DFT results

At the harmonic transition-state theory on RPBE//rev-vdW-DF2 level, the reaction Ru(tmm)(CO)3* → Ru(CO)3* + tmm* on Ru(0001) precovered with 1.9 tmm per nm² (1.59 nm² cell, tmm: trimethylenemethane) (remark: DFT didn't follow the whole path; may be too fast, as any rise to the separated fragments isn't counted) shows a log10 k_fwd (s⁻¹) at 200 °C of -3.5, a log10 k_fwd (s⁻¹) at 300 °C of -0.7, a log10 k_fwd (s⁻¹) at 400 °C of 1.4 and a decadic logarithm of the reactive sticking coefficient at 300 °C in the absence of blocking by the layer of -17.5.

At the harmonic transition-state theory on r²SCAN+rVV10//rev-vdW-DF2 level, the reaction CHCHC* → CHC* + CH* on Rh(111) precovered with 7.9 O per nm² (1.01 nm² cell) (remark: the same calculation in rev-vdW-DF2 missed its lab check on clean surfaces' barriers; the layer rearranges into a higher form than its reference, and a lower one may exist; the search may have missed a lower arrangement of the layer; the slab's lower magnetic state isn't used) shows a log10 k_fwd (s⁻¹) at 200 °C of -2.1, a log10 k_fwd (s⁻¹) at 300 °C of 0.6, a log10 k_fwd (s⁻¹) at 400 °C of 2.5 and a log10 of the site-normalized backward rate constant in s⁻¹ at unit coverages, 300 °C of 2.7.

At the harmonic transition-state theory on r²SCAN+rVV10//rev-vdW-DF2 level, the reaction MoO2Cl2* → MoO2Cl* + Cl* on Mo(110) precovered with 14.3 Zn per nm² (1.12 nm² cell) (remark: the same calculation in rev-vdW-DF2 missed its lab check on clean surfaces' barriers; may be too fast, as any rise to the separated fragments isn't counted) shows a log10 k_fwd (s⁻¹) at 200 °C of 10.9, a log10 k_fwd (s⁻¹) at 300 °C of 11.2, a log10 k_fwd (s⁻¹) at 400 °C of 11.5 and a common logarithm of the reaction probability per molecule striking the surface from the gas at 300 °C of 0.0.

According to harmonic transition-state theory on optB88-vdW//rev-vdW-DF2, the reaction CH3CH(CH3)OH* → CH3CH(CH2)OH* + H* on Ir(111) precovered with 11.6 F per nm² (1.03 nm² cell) (remark: the same calculation in rev-vdW-DF2 missed its lab check on clean surfaces' barriers; may be too fast, as any rise to the separated fragments isn't counted) has a log10 k_fwd (s⁻¹) at 200 °C of 7.3, a log10 k_fwd (s⁻¹) at 300 °C of 8.2 and a log10 k_fwd (s⁻¹) at 400 °C of 8.9.

According to harmonic transition-state theory on rev-vdW-DF2, SiCl4(ads) → SiCl3(ads) + Cl(ads) on tetragonal MoSi2(110) (Mo/Si termination) (remark: this method missed its lab check on barriers; the barrier may be too low, as DFT didn't follow the whole path) has a log10 k_fwd (s⁻¹) at 200 °C of 9.4, a log10 k_fwd (s⁻¹) at 300 °C of 9.9, a log10 k_fwd (s⁻¹) at 400 °C of 10.3, a log10 of the site-normalized backward rate constant in s⁻¹ at unit coverages, 300 °C of 5.7 and a common logarithm of the reaction probability per molecule striking the surface from the gas at 300 °C of 0.0.

At the harmonic transition-state theory on r²SCAN+rVV10//rev-vdW-DF2 level, the reaction TiF* → Ti* + F* on Si-terminated C54-TiSi2(111) precovered with 8.8 Si per nm² (1.36 nm² cell) (remark: the same calculation in rev-vdW-DF2 missed its lab check on clean surfaces' barriers; the surface itself rearranges; no saddle was found on the path) shows a log10 k_fwd (s⁻¹) at 200 °C of 3.6, a log10 k_fwd (s⁻¹) at 300 °C of 5.3, a log10 k_fwd (s⁻¹) at 400 °C of 6.5 and a log10 of the site-normalized backward rate constant in s⁻¹ at unit coverages, 300 °C of 11.3.

At the harmonic transition-state theory on optB88-vdW//rev-vdW-DF2 level, the reaction W((CH3)3CN)(N(CH3)2)* → W((CH3)3CN)* + N(CH3)2* on W(110) (remark: the same calculation in rev-vdW-DF2 missed its lab check on barriers) shows a log10 k_fwd (s⁻¹) at 200 °C of 0.1, a log10 k_fwd (s⁻¹) at 300 °C of 2.4 and a log10 k_fwd (s⁻¹) at 400 °C of 4.0.